Computed values

c-boron nitride, Mg–Mg complex ($\mathrm{Mg_{B}}$–$\mathrm{Mg_{B}}$), charge 0, spin 1, about C2v symmetry, nucleus: B with 4 N at 1.47 to 1.59 Å, 1.47 Å from the atom with the most spin, mean of 2 alike | PBEsol on HSE06 geometries (remark: probably depends on the cell's size; a mean over unlike nuclei or directions) | a$_{iso}$(¹¹B): -5.56 MHz | dipolar hyperfine coupling T of ¹¹B (A∥ = a$_{iso}$ + 2T): 0.86 MHz | site spin magnetisation (Voronoi-cell integration): 0.002 electrons
gallium nitride, B–F complex ($\mathrm{B_{Ga}}$–$\mathrm{F_{N}}$), charge +1, spin 1/2, about C1 symmetry, nucleus: B with 3 N at 1.53 Å, part of the defect, 3.71 Å from the atom with the most spin | DD-PBE0 on HSE06 geometries (remark: this charge is never the stable one) | a$_{iso}$(¹¹B): -0.47 MHz | dipolar hyperfine coupling T of ¹¹B (A∥ = a$_{iso}$ + 2T): 0.54 MHz | nuclear quadrupole coupling constant of ¹¹B: 3.66 MHz | site spin magnetisation (Voronoi-cell integration): 0.005 electrons
germanium, B–S complex ($\mathrm{B_{Ge}}$–$\mathrm{S_{Ge}}$), at the measured lattice, charge 0, spin 1/2, about Cs symmetry, nucleus: B with 1 S at 2.01 Å and 3 Ge at 2.13 to 2.18 Å, part of the defect, 4.16 Å from the atom with the most spin | r²SCAN on HSE06 geometries (remark: in a test radical the isotropic part was over 25% off the all-electron value) | a$_{iso}$(¹¹B): -0.23 MHz | dipolar hyperfine coupling T of ¹¹B (A∥ = a$_{iso}$ + 2T): 1.12 MHz
aluminum nitride, B–Si complex ($\mathrm{B_{Al}}$–$\mathrm{Si_{Al}}$), charge 0, spin 1/2, about C1 symmetry, nucleus: B with 3 N at 1.59 Å and 1 Al at 2.46 Å, part of the defect and with the most spin | HSE (remark: in a test radical the isotropic part was over 25% off the all-electron value) | a$_{iso}$(¹¹B): 99.3 MHz | dipolar hyperfine coupling T of ¹¹B (A∥ = a$_{iso}$ + 2T): 32.9 MHz